First-principles data

[WC] tetragonal BaInN (space group P4/nmm): elastic constant C33 = 141.8 GPa, elastic constant C44 = 26.12 GPa, Poisson's ratio (Hill average) = 0.277, longitudinal speed of sound in a polycrystal = 3.837 km/s, transverse speed of sound in a polycrystal = 2.132 km/s, elastic Debye temperature = 247.0 K
[HSE06] tetragonal Ca2IrZnC (space group P4/mmm): elastic constant C33 = 417.7 GPa, elastic constant C44 = 29.69 GPa, Poisson's ratio (Hill average) = 0.254, longitudinal speed of sound in a polycrystal = 4.928 km/s, transverse speed of sound in a polycrystal = 2.829 km/s, elastic Debye temperature = 344.2 K
[PBEsol] rhombohedral NaAgPbSnCl6 (space group R3): elastic constant C33 = 26.72 GPa, elastic constant C44 = 6.87 GPa, highest zone-centre vibration of the computed cell = 224.1 cm⁻¹, energy of mixing from Na2PbSnCl6 and Ag2PbSnCl6 in the R3 structure = 4.398 meV/atom, Poisson's ratio (Hill average) = 0.410, longitudinal speed of sound in a polycrystal = 2.810 km/s
[PBEsol] CdHfSb (space group P4/nmm): elastic constant C33 = 172.0 GPa, elastic constant C44 = 33.69 GPa, Poisson's ratio (Hill average) = 0.304, longitudinal speed of sound in a polycrystal = 3.650 km/s, transverse speed of sound in a polycrystal = 1.936 km/s, elastic Debye temperature = 227.4 K
[PBEsol] tetragonal Ru3GeSi2 (space group P4/mmm): elastic constant C33 = 482.3 GPa, elastic constant C44 = 73.55 GPa, Drude plasma energy (mean over directions) = 5.766 eV, Drude plasma energy (in the basal plane) = 5.882 eV, Drude plasma energy (along c) = 5.526 eV, resistivity times mean free path, ρλ (mean over directions) = 15.84 10⁻¹⁶ Ω m²
[HSE06] WPd3In2 (space group P4/mmm): elastic constant C33 = 204.2 GPa, elastic constant C44 = 81.58 GPa, Poisson's ratio (Hill average) = 0.355, longitudinal speed of sound in a polycrystal = 4.415 km/s, transverse speed of sound in a polycrystal = 2.093 km/s, elastic Debye temperature = 275.5 K
[BEEF-vdW] Rb2ZnGeSe4 (space group I-42m): elastic constant C33 = 69.56 GPa, elastic constant C44 = 7.91 GPa, Poisson's ratio (Hill average) = 0.256, longitudinal speed of sound in a polycrystal = 2.819 km/s, transverse speed of sound in a polycrystal = 1.615 km/s, elastic Debye temperature = 170.9 K
[PBEsol] hexagonal Lu2CS (space group P63/mmc): elastic constant C33 = 256.9 GPa, elastic constant C44 = 90.41 GPa, Poisson's ratio (Hill average) = 0.195, longitudinal speed of sound in a polycrystal = 4.991 km/s, transverse speed of sound in a polycrystal = 3.071 km/s, elastic Debye temperature = 392.8 K
[PBEsol] trigonal RbNaTeCl6 (space group P312): elastic constant C33 = 11.76 GPa, elastic constant C44 = 5.92 GPa, Poisson's ratio (Hill average) = 0.342, longitudinal speed of sound in a polycrystal = 2.545 km/s, transverse speed of sound in a polycrystal = 1.249 km/s, elastic Debye temperature = 130.2 K
[PBEsol] tetragonal PbSi7C8 (space group P-4m2): elastic constant C33 = 343.1 GPa, elastic constant C44 = 187.6 GPa, Poisson's ratio (Hill average) = 0.195, longitudinal speed of sound in a polycrystal = 9.388 km/s, transverse speed of sound in a polycrystal = 5.780 km/s, elastic Debye temperature = 850.3 K
[PBEsol] TiSi4C5 (space group P3m1): elastic constant C33 = 436.0 GPa, elastic constant C44 = 51.48 GPa, Poisson's ratio (Hill average) = 0.288, longitudinal speed of sound in a polycrystal = 10.11 km/s, transverse speed of sound in a polycrystal = 5.520 km/s, elastic Debye temperature = 828.4 K
[PBEsol] tetragonal Mg4LaAl3 (space group P4/mmm): elastic constant C33 = 83.80 GPa, elastic constant C44 = 34.18 GPa, Poisson's ratio (Hill average) = 0.259, longitudinal speed of sound in a polycrystal = 5.600 km/s, transverse speed of sound in a polycrystal = 3.195 km/s, elastic Debye temperature = 368.4 K
[r2SCAN] CaYAu2Ge2 (space group P-3m1): elastic constant C33 = 53.16 GPa, elastic constant C44 = 35.43 GPa, Poisson's ratio (Hill average) = 0.310, longitudinal speed of sound in a polycrystal = 3.587 km/s, transverse speed of sound in a polycrystal = 1.884 km/s, elastic Debye temperature = 224.5 K
[HSE06] HfMoSi (space group P-62m): elastic constant C33 = 266.5 GPa, elastic constant C44 = 117.9 GPa, Poisson's ratio (Hill average) = 0.295, longitudinal speed of sound in a polycrystal = 5.574 km/s, transverse speed of sound in a polycrystal = 3.006 km/s, elastic Debye temperature = 393.4 K
[PBEsol] tetragonal LaRuCoAs2 (space group I-4m2): elastic constant C33 = 118.5 GPa, elastic constant C44 = 47.94 GPa, Drude plasma energy (mean over directions) = 3.288 eV, Drude plasma energy (in the basal plane) = 3.113 eV, Drude plasma energy (along c) = 3.611 eV, resistivity times mean free path, ρλ (mean over directions) = 20.84 10⁻¹⁶ Ω m²
[PBEsol] tetragonal HfPd6In (space group P4/mmm): elastic constant C33 = 244.4 GPa, elastic constant C44 = 99.31 GPa, Poisson's ratio (Hill average) = 0.323, longitudinal speed of sound in a polycrystal = 4.777 km/s, transverse speed of sound in a polycrystal = 2.442 km/s, elastic Debye temperature = 326.2 K
[rVV10] Ga4BiSb3 (space group I4mm): elastic constant C33 = 26.29 GPa, elastic constant C44 = 12.27 GPa, Poisson's ratio (Hill average) = 0.372, longitudinal speed of sound in a polycrystal = 2.555 km/s, transverse speed of sound in a polycrystal = 1.155 km/s, elastic Debye temperature = 128.7 K
[PBEsol] Au2In2BiSb (space group R3m): elastic constant C33 = 93.18 GPa, elastic constant C44 = 14.51 GPa, Poisson's ratio (Hill average) = 0.419, longitudinal speed of sound in a polycrystal = 2.943 km/s, transverse speed of sound in a polycrystal = 1.096 km/s, elastic Debye temperature = 126.2 K
[rev-vdW-DF2] trigonal TiMoSe3Te (space group P3m1): elastic constant C33 = 47.52 GPa, elastic constant C44 = 8.91 GPa, Poisson's ratio (Hill average) = 0.278
[PBEsol] tetragonal MgSc3Ir2 (space group P4/mmm): elastic constant C33 = 89.56 GPa, elastic constant C44 = 54.82 GPa, Drude plasma energy (mean over directions) = 3.974 eV, Drude plasma energy (in the basal plane) = 3.717 eV, Drude plasma energy (along c) = 4.443 eV, resistivity times mean free path, ρλ (mean over directions) = 16.77 10⁻¹⁶ Ω m²
[PBEsol] tetragonal YTiPt (space group P4/nmm): elastic constant C33 = 171.1 GPa, elastic constant C44 = 31.39 GPa, Drude plasma energy (mean over directions) = 3.477 eV, Drude plasma energy (in the basal plane) = 3.681 eV, Drude plasma energy (along c) = 3.029 eV, resistivity times mean free path, ρλ (mean over directions) = 12.55 10⁻¹⁶ Ω m²
[PBEsol] Lu2PdAg (space group P4/mmm): elastic constant C33 = 122.3 GPa, elastic constant C44 = 43.37 GPa, Poisson's ratio (Hill average) = 0.328, longitudinal speed of sound in a polycrystal = 3.558 km/s, transverse speed of sound in a polycrystal = 1.798 km/s, elastic Debye temperature = 219.3 K
[PBEsol] tetragonal RhZnAl4 (space group I41/amd): elastic constant C33 = 156.8 GPa, elastic constant C44 = 50.75 GPa, Poisson's ratio (Hill average) = 0.309, longitudinal speed of sound in a polycrystal = 5.900 km/s, transverse speed of sound in a polycrystal = 3.101 km/s, elastic Debye temperature = 402.7 K
[PBEsol] tetragonal CdBe4SSe4 (space group I-4m2): elastic constant C33 = 125.4 GPa, elastic constant C44 = 46.83 GPa, Poisson's ratio (Hill average) = 0.271, longitudinal speed of sound in a polycrystal = 5.357 km/s, transverse speed of sound in a polycrystal = 3.002 km/s, elastic Debye temperature = 378.3 K